DFT results

[scalar-relativistic r2SCAN] isolated neutral Kr–Zr atom pair, lowest electronic state found, head-on collision, vs. center-of-mass energy (remark: not checked against measurements; r2SCAN's free Zr atom has a configuration that isn't the lowest in CCSD(T)): distance of closest approach r0 at E = 1 eV = 2.383 Å, distance of closest approach r0 at E = 3 eV = 2.122 Å, distance of closest approach r0 at E = 10 eV = 1.801 Å, distance of closest approach r0 at E = 30 eV = 1.498 Å, distance of closest approach r0 at E = 100 eV = 1.176 Å
[scalar-relativistic CCSD(T)] isolated neutral Mg–Te atom pair, lowest electronic state found, head-on collision, vs. center-of-mass energy (remark: not checked against measurements): distance of closest approach r0 at E = 1 eV = 1.954 Å, distance of closest approach r0 at E = 3 eV = 1.832 Å, distance of closest approach r0 at E = 10 eV = 1.601 Å, distance of closest approach r0 at E = 30 eV = 1.317 Å, distance of closest approach r0 at E = 100 eV = 1.014 Å, distance of closest approach r0 at E = 300 eV = 0.778 Å
[scalar-relativistic MP2] isolated neutral F–Bi atom pair, lowest electronic state found, head-on collision, vs. center-of-mass energy (remark: not checked against measurements; lacks spin-orbit coupling, which matters here): distance of closest approach r0 at E = 1 eV = 1.560 Å, distance of closest approach r0 at E = 3 eV = 1.507 Å, distance of closest approach r0 at E = 10 eV = 1.387 Å, distance of closest approach r0 at E = 30 eV = 1.218 Å, distance of closest approach r0 at E = 100 eV = 0.987 Å
[scalar-relativistic PBE0] isolated neutral H–Kr atom pair, lowest electronic state found, head-on collision, vs. center-of-mass energy (remark: not checked against measurements): distance of closest approach r0 at E = 1000 eV = 0.1728 Å, distance of closest approach r0 at E = 3000 eV = 0.0903 Å
[scalar-relativistic LDA] isolated neutral O–Ni atom pair, lowest electronic state found, head-on collision, vs. center-of-mass energy (remark: not checked against measurements): distance of closest approach r0 at E = 1000 eV = 0.3819 Å, distance of closest approach r0 at E = 3000 eV = 0.2389 Å
[scalar-relativistic PBE0] an isolated pair of neutral Sn and Ta atoms, lowest electronic state found, head-on collision, by centre-of-mass energy (remark: not checked against measurements; lacks spin-orbit coupling, which matters here): distance of closest approach r0 at E = 1 eV = 2.061 Å, distance of closest approach r0 at E = 3 eV = 1.963 Å, distance of closest approach r0 at E = 10 eV = 1.770 Å, distance of closest approach r0 at E = 30 eV = 1.527 Å, distance of closest approach r0 at E = 100 eV = 1.240 Å
[scalar-relativistic MP2] isolated neutral S–Ge atom pair, lowest electronic state found, head-on collision, vs. center-of-mass energy (remark: not checked against measurements): distance of closest approach r0 at E = 1000 eV = 0.502 Å, distance of closest approach r0 at E = 3000 eV = 0.3318 Å
[scalar-relativistic ωB97M-V] isolated neutral Ru–Cs atom pair, lowest electronic state found, head-on collision, vs. center-of-mass energy (remark: not checked against measurements): distance of closest approach r0 at E = 1000 eV = 0.718 Å, distance of closest approach r0 at E = 3000 eV = 0.518 Å
[scalar-relativistic ωB97M-V] isolated neutral Na–Mn atom pair, lowest electronic state found, head-on collision, vs. center-of-mass energy (remark: not checked against measurements): distance of closest approach r0 at E = 1 eV = 2.278 Å, distance of closest approach r0 at E = 3 eV = 1.833 Å, distance of closest approach r0 at E = 10 eV = 1.436 Å, distance of closest approach r0 at E = 30 eV = 1.148 Å, distance of closest approach r0 at E = 100 eV = 0.862 Å, distance of closest approach r0 at E = 300 eV = 0.612 Å
[scalar-relativistic MP2] isolated neutral Tc–Os atom pair, lowest electronic state found, head-on collision, vs. center-of-mass energy (remark: not checked against measurements; lacks spin-orbit coupling, which matters here): distance of closest approach r0 at E = 30 eV = 1.367 Å
[scalar-relativistic CCSD(T)] isolated neutral F–Nb atom pair, lowest electronic state found, head-on collision, vs. center-of-mass energy (remark: not checked against measurements): distance of closest approach r0 at E = 1 eV = 1.375 Å, distance of closest approach r0 at E = 3 eV = 1.334 Å, distance of closest approach r0 at E = 10 eV = 1.231 Å, distance of closest approach r0 at E = 30 eV = 1.071 Å, distance of closest approach r0 at E = 100 eV = 0.852 Å, distance of closest approach r0 at E = 300 eV = 0.659 Å
[scalar-relativistic CCSD(T)] isolated neutral N–Sr atom pair, lowest electronic state found, head-on collision, vs. center-of-mass energy (remark: not checked against measurements): distance of closest approach r0 at E = 1 eV = 1.629 Å, distance of closest approach r0 at E = 3 eV = 1.500 Å, distance of closest approach r0 at E = 10 eV = 1.285 Å, distance of closest approach r0 at E = 100 eV = 0.838 Å, distance of closest approach r0 at E = 300 eV = 0.625 Å, distance of closest approach r0 at E = 1000 eV = 0.4113 Å
[scalar-relativistic LDA] an isolated pair of neutral Mn and Se atoms, lowest electronic state found, head-on collision, by centre-of-mass energy (remark: not checked against measurements): distance of closest approach r0 at E = 1 eV = 1.632 Å, distance of closest approach r0 at E = 3 eV = 1.574 Å, distance of closest approach r0 at E = 10 eV = 1.442 Å, distance of closest approach r0 at E = 30 eV = 1.251 Å, distance of closest approach r0 at E = 100 eV = 1.005 Å, distance of closest approach r0 at E = 300 eV = 0.784 Å
[scalar-relativistic MP2] isolated neutral Mn–Zr atom pair, lowest electronic state found, head-on collision, vs. center-of-mass energy (remark: not checked against measurements): distance of closest approach r0 at E = 100 eV = 0.988 Å, distance of closest approach r0 at E = 300 eV = 0.795 Å, distance of closest approach r0 at E = 1000 eV = 0.586 Å, distance of closest approach r0 at E = 3000 eV = 0.4059 Å
[scalar-relativistic Hartree-Fock] isolated neutral C–Lu atom pair, lowest electronic state found, head-on collision, vs. center-of-mass energy (remark: not checked against measurements): distance of closest approach r0 at E = 3 eV = 1.511 Å, distance of closest approach r0 at E = 10 eV = 1.289 Å, distance of closest approach r0 at E = 30 eV = 1.064 Å, distance of closest approach r0 at E = 100 eV = 0.836 Å, distance of closest approach r0 at E = 300 eV = 0.634 Å, distance of closest approach r0 at E = 1000 eV = 0.4335 Å
[scalar-relativistic r2SCAN] isolated neutral V–Hf atom pair, lowest electronic state found, head-on collision, vs. center-of-mass energy (remark: not checked against measurements): distance of closest approach r0 at E = 300 eV = 0.832 Å, distance of closest approach r0 at E = 1000 eV = 0.619 Å, distance of closest approach r0 at E = 3000 eV = 0.4452 Å